First-principles data

Calculations on sulfur incorporated on the oxygen sublattice (SO) in monoclinic hafnium dioxide (space group P21/c) (charge +1, spin 1/2, on the O site with 3 Hf at a mean 2.08 Å, about C1 symmetry, nucleus: Hf with 6 O at 2.05 to 2.25 Å and 1 S at 2.43 Å, 2.43 Å from the atom with the most spin) with PBEsol on HSE06 geometries (remark: this charge is never the stable one; the isotropic part lacks core polarization) yield an isotropic ¹⁷⁷Hf hyperfine coupling a of 9.15 MHz and an axial ¹⁷⁷Hf hyperfine coupling b (A∥ = a + 2b) of 3.26 MHz.